{"formula": "adsorbate-free Y2O3(111) in the bixbyite structure", "case": "C atom (bonded to H and 2 O, and to O of the surface) of intact adsorbed HCOOH, areal coverage of 0.52 per square nanometer", "xc": "r²SCAN ΔSCF on r²SCAN+rVV10 geometries", "remark": "not checked against measurements; at best metastable, as a reacted form is lower", "C 1s XPS chemical shift with respect to C bound to H and 2 O in gas-phase HCOOH [eV]": -2.29, "ΔEIS(C 1s) relative to C bonded to H and 2 O in gaseous HCOOH [eV]": -0.21, "ΔBE_final(C 1s) vs. C bonded to H and 2 O in gas-phase HCOOH [eV]": -2.08}
{"formula": "clean Ir(111)", "case": "C atom (in CO; bonded to O, and to Ir of the surface) of reacted Co(CO)3(NO) (split into C2CoNO3 (on Ir) and CO (on Ir)), areal coverage of 0.98 per square nanometer", "xc": "RPBE ΔSCF on r²SCAN+rVV10 geometries", "remark": "not checked against measurements; other products may be lower", "C 1s BE shift (adsorbate-free surface WF added, ref. C bound to O and Co in Co(CO)3(NO) gas) [eV]": -2.20}
{"formula": "SiO2(101) (α-cristobalite, single SiOH: 4.9 nm⁻²)", "case": "C atom (in a molecule with no bond to the surface; bonded to 2 C and 2 Co) of intact adsorbed dicobalt hexacarbonyl tert-butylacetylene, areal coverage of 0.61 per square nanometer", "xc": "PBEsol ΔSCF on r²SCAN+rVV10 geometries", "remark": "not checked against measurements", "core-level C 1s binding-energy shift (relative to C bonded to 2 C and 2 Co in gaseous CCTBA) [eV]": -0.42}
{"formula": "bare, unpassivated NiSi(010) (space group No. 62, Pnma setting, b shortest)", "case": "C atom (in C6H7; bonded to H and 2 C, and to Ni of the surface; one of 3 alike) of reacted Pt(MeCp)Me3 (split into C2H6Pt (on Ni and Si), C6H7 (on Ni and Si) and CH3 (on Si)), areal coverage of 0.89 per square nanometer", "xc": "RPBE ΔSCF on r²SCAN+rVV10 geometries", "remark": "not checked against measurements; the thin slab distorts; the surface is metastable, as it has a lower form; other products may be lower", "core-level C 1s binding-energy shift (relative to C bonded to H, 2 C and Pt in gaseous Pt(MeCp)Me3, a weighted mean over 4 such atoms, after adding the adsorbate-free surface's work function) [eV]": -1.17}
{"formula": "clean Co(0001)", "case": "C atom (bonded to 2 H, C and Ga; C-C 1.53 Å, C-Ga 2.05 Å; one of 2 alike) of intact adsorbed GaEt3, areal coverage of 1.19 per square nanometer", "xc": "r²SCAN ΔSCF on r²SCAN+rVV10 geometries", "remark": "not checked against measurements; at best metastable, as a reacted form is lower", "core-level C 1s binding-energy shift (relative to C bonded to 2 H, C and Ga in gaseous GaEt3, after adding the adsorbate-free surface's work function) [eV]": -1.34, "initial-state part of the C 1s shift (relative to C bonded to 2 H, C and Ga in gaseous GaEt3, after adding the adsorbate-free surface's work function) [eV]": 1.40, "final-state (screening) part of the C 1s shift (relative to C bonded to 2 H, C and Ga in gaseous GaEt3, after adding the adsorbate-free surface's work function) [eV]": -2.74}
{"formula": "hydroxylated monoclinic HfO2(-111) surface (2.3 terminal OH/nm², 2.3 bridging OH/nm²)", "case": "C atom (in C13H17Hf; bonded to H, 2 C and Hf; one of 8 alike) of the adsorbed product of the step O-H* + Hf(MeCp)2Me(OMe) → O-Hf(MeCp)2Me* + MeOH, areal coverage of 0.76 per square nanometer", "xc": "PBEsol ΔSCF on r²SCAN+rVV10 geometries", "remark": "not checked against measurements; the product may have lower forms", "core-level C 1s binding-energy shift (relative to C bonded to H, 2 C and Hf in gaseous Hf(MeCp)2Me(OMe), a mean over 4 such atoms) [eV]": -0.32}
{"formula": "C (carbon)", "sg": "Fd-3m", "case": "(H_i + S_C) complex, charge -1, atom: C with 3 C at 1.45 to 1.54 Å and 1 S at 1.71 Å, 1.7 Å from the defect", "xc": "PBEsol ΔSCF on r²SCAN geometries", "remark": "such values missed their lab check; one k-point can split like atoms by about 0.3 eV", "C 1s core-level binding energy shift from the defect-free crystal [eV]": -2.22}
{"formula": "bare β-Si3N4(0001)", "case": "C atom (in CO; bonded to O, and to N and Si of the surface) of reacted Mo(CO)6 (split into C5MoO5 (on N and Si) and CO (on N and Si)), coverage 0.67 per nm²", "xc": "HSE06 ΔSCF on r²SCAN+rVV10 geometries", "remark": "not checked against measurements; the surface is metastable, as it has a lower form; other products may be lower; less sure, as electrons probably drifted into a level that the hole pulls down", "C 1s XPS chemical shift vs. C bonded to O and Mo in gaseous molybdenum hexacarbonyl [eV]": -0.74}
{"formula": "beta-Ga2O3 (010) (clean surface)", "case": "C atom (in C4F5; bonded to F and C, and to O of the surface) of reacted hexafluorobutadiene (split into F (on Ga) and C4F5 (on Ga and O)), areal coverage of 0.73 per square nanometer", "xc": "HSE06 ΔSCF on r²SCAN+rVV10 geometries", "remark": "not checked against measurements; the surface is metastable, as it has a lower form; other products may be lower; less sure, as electrons probably drifted into a level that the hole pulls down", "C 1s core-level shift (CLS) from the line of C with bonds to 2 F and to C in gas-phase C4F6 [eV]": -0.44}
{"formula": "hydroxylated monoclinic ZrO2(001), with 7.5 bridging OH per nm²", "case": "C atom (in C9H24N3Zr; bonded to 3 H and N; one of 3 alike) of the adsorbed product of the step O-H* + Zr(NEtMe)4 → O-Zr(NEtMe)3* + HNEtMe, coverage 0.93 per nm²", "xc": "PBEsol ΔSCF on r²SCAN+rVV10 geometries", "remark": "not checked against measurements; the product may have lower forms", "ΔEB(C 1s) referenced to the mean of 4 C atoms bonded to 3 H and N in gas-phase TEMAZ [eV]": -0.64}
{"formula": "clean Cu2O(111) surface", "case": "C atom (in C5HF6O2; bonded to 3 F and C; one of 2 alike) of reacted hexafluoroacetylacetone (enol) (split into C5HF6O2 (on Cu) and H (on O)), areal coverage of 0.81 per square nanometer", "xc": "r²SCAN ΔSCF on r²SCAN+rVV10 geometries", "remark": "not checked against measurements; another termination may be more stable; the surface is metastable, as it has a lower form; includes a rearrangement of the slab; other products may be lower; less sure, as electrons probably drifted into a level that the hole pulls down", "core-level C 1s binding-energy shift relative to C bonded to 3 F and C in gaseous Hhfac, a mean over 2 such atoms [eV]": -1.59, "final-state (screening) part of the C 1s shift (relative to C bonded to 3 F and C in gaseous Hhfac, a mean over 2 such atoms) [eV]": -1.57}
{"formula": "a-Al2O3 (7.2 OH/nm²)", "case": "C atom (bonded to 3 C and Hf; one of 2 alike) of intact adsorbed Hf(MeCp)2Me(OMe), areal coverage of 0.45 per square nanometer", "xc": "PBEsol ΔSCF on r²SCAN+rVV10 geometries", "remark": "not checked against measurements; one small patch, and a learned potential made the glass; the surface is metastable, as it has a lower form; a bond of the surface opens", "core-level C 1s binding-energy shift (relative to C bonded to 3 C and Hf in gaseous Hf(MeCp)2Me(OMe)) [eV]": -0.46}
{"formula": "bare Ge(100), with buckled dimers (p(2×2))", "case": "C atom (bonded to H, 2 C and Ru; one of 9 alike) of intact adsorbed RuCp2, coverage 0.78 per nm²", "xc": "HSE06 ΔSCF on r²SCAN+rVV10 geometries", "remark": "not checked against measurements; partly dissociated, with a bond stretched by over 18%", "core-level C 1s binding-energy shift (relative to C bonded to H, 2 C and Ru in gaseous RuCp2) [eV]": -0.40}
{"formula": "gaseous N,N'-dimethylacetamidine (HMe-amd)", "case": "C atom (bonded to 3 H and C), gas phase, single molecule", "xc": "all-electron r²SCAN ΔSCF on r²SCAN+rVV10 geometries", "ΔEB(C 1s) relative to C bound to 4 H in CH4(g) [eV]": 0.06}
{"formula": "clean Rh(111)", "case": "C atom (in C5H7O2; bonded to H and 2 C, and to Rh of the surface) of the adsorbed product of the step Cu(acac)2 → Cu(acac)* + acac*, areal coverage of 1.01 per square nanometer", "xc": "RPBE ΔSCF on r²SCAN+rVV10 geometries", "remark": "not checked against measurements; the product may have lower forms", "work-function-corrected C 1s binding energy shift vs. C with 4 bonded H neighbours in CH4 vapour (Φ of the adsorbate-free surface added) [eV]": -2.00}
{"formula": "clean Pt(111)", "case": "C atom (bonded to H, 2 C and Hf; one of 5 alike) of intact adsorbed HfCp(NMe2)3, areal coverage of 0.94 per square nanometer", "xc": "PBEsol ΔSCF on r²SCAN+rVV10 geometries", "remark": "not checked against measurements; the hole is probably overscreened in this small cell; a charge-transfer final state, so the main line may lie higher", "core-level C 1s binding-energy shift (relative to C bonded to H, 2 C and Hf in gaseous HfCp(NMe2)3, after adding the adsorbate-free surface's work function) [eV]": 0.99}
{"formula": "clean Cu(111)", "case": "C atom (bonded to 3 C and As) of intact adsorbed AsH2(tBu), areal coverage of 1.14 per square nanometer", "xc": "r²SCAN ΔSCF on r²SCAN+rVV10 geometries", "remark": "not checked against measurements; the hole is probably overscreened in this small cell", "core-level C 1s binding-energy shift (relative to C bonded to 3 C and As in gaseous AsH2(tBu), after adding the adsorbate-free surface's work function) [eV]": -0.62, "final-state (screening) part of the C 1s shift (relative to C bonded to 3 C and As in gaseous AsH2(tBu), after adding the adsorbate-free surface's work function) [eV]": -2.13}
{"formula": "clean W(110)", "case": "C atom (bonded to H, N and 2 C; one of 2 alike) of intact adsorbed SiH3(NiPr2), areal coverage of 0.88 per square nanometer", "xc": "PBEsol ΔSCF on r²SCAN+rVV10 geometries", "remark": "not checked against measurements; partly dissociated, with a bond stretched by over 18%; at best metastable, as a reacted form is lower; the hole is probably overscreened in this small cell; a charge-transfer final state, so the main line may lie higher", "core-level C 1s binding-energy shift (relative to C bonded to H, N and 2 C in gaseous SiH3(NiPr2), after adding the adsorbate-free surface's work function) [eV]": -0.72}
{"formula": "SiO2 on the polar faces of 4H-SiC", "case": "C atom (bonded to 3 Si at 1.77 to 1.79 Å; 2.4 Å from the defect's centre; 1.0 Å into the 4H-SiC from the interface at the Si face (0001) of 4H-SiC) at a Si vacancy with added 2 H (charge -2; 3.4 Å into the 4H-SiC from the interface at the Si face (0001) of 4H-SiC) in a stack", "xc": "PBEsol ΔSCF on HSE06 geometries", "remark": "atoms' shifts narrowly missed their lab check; one small model of the interface", "change in the same atom's C 1s binding energy on introducing the defect [eV]": -2.51, "initial-state contribution to the C 1s core-level shift relative to the same atom without the defect [eV]": -2.47, "screening part of the defect-induced C 1s core-level shift (same atom, with vs. without the defect) [eV]": -0.04}
{"formula": "hydroxylated anatase TiO2(001), with 4.7 terminal OH per nm²", "case": "C atom (in C5H9N2, which has no bond to the surface; bonded to 3 H and N; one of 2 alike) of reacted 1,3-dimethylimidazol-2-ylidene (turned into C5H9N2 (with H from the slab, with no bond to the surface)), coverage 0.78 per nm²", "xc": "HSE06 ΔSCF on r²SCAN+rVV10 geometries", "remark": "not checked against measurements; the real surface's full reconstruction is left out; other products may be lower", "core-level C 1s binding-energy shift (relative to C bonded to 3 H and N in gaseous IMe) [eV]": 0.76}
{"formula": "2×1-reconstructed Si(100) slab with both atoms of every dimer singly F-terminated", "case": "C atom (in C7H5CoO2; bonded to H, 2 C and Co; one of 5 alike) of reacted CoCp(CO)2 (inserted into a surface Si-Si bond), areal coverage of 0.85 per square nanometer", "xc": "r²SCAN ΔSCF on r²SCAN+rVV10 geometries", "remark": "not checked against measurements; other products may be lower", "core-level C 1s binding-energy shift (relative to C bonded to H, 2 C and Co in gaseous CoCp(CO)2) [eV]": -0.41}
{"formula": "SnO2(110) (rutile), hydroxylated, with 4.7 terminal OH/nm² and 4.7 bridging OH/nm²", "case": "C atom (in C2H6GaO; bonded to 3 H and C) of the adsorbed product of the step O-GaEt2* + H2O → O-GaEt(OH)* + C2H6 (earlier: GaEt3 binds at O-H and loses Et as C2H6), areal coverage of 0.78 per square nanometer", "xc": "PBEsol ΔSCF on r²SCAN+rVV10 geometries", "remark": "not checked against measurements; the product may have lower forms", "ΔEB(C 1s) relative to C bound to 3 H and C in the free Ga(C2H5)3 molecule [eV]": -0.60}
{"formula": "hydroxylated bixbyite In2O3(111), with 3.4 bridging OH per nm²", "case": "C atom (in C4H10Ga; bonded to 3 H and C; one of 2 alike) of the adsorbed product of the step O-H* + GaEt3 → O-GaEt2* + C2H6, coverage 0.56 per nm²", "xc": "PBEsol ΔSCF on r²SCAN+rVV10 geometries", "remark": "not checked against measurements; the product may have lower forms", "ΔEB(C 1s) relative to C bound to 3 H and C in the free Ga(C2H5)3 molecule [eV]": -1.58}
{"formula": "clean Pd(111)", "case": "C atom (bonded to H and 2 O) of intact adsorbed HCOOH, areal coverage of 0.95 per square nanometer", "xc": "RPBE ΔSCF on r²SCAN+rVV10 geometries", "remark": "not checked against measurements", "work-function-corrected C 1s binding-energy shift (φ of the adsorbate-free surface added) relative to C coordinated by H and 2 O in the free HCOOH molecule [eV]": -3.01}